{"compound": "barium gold phosphide Ba2AuP2", "space_group": "C2/m", "method": "DFT-PBE", "volume per atom [Å³ per atom]": 30}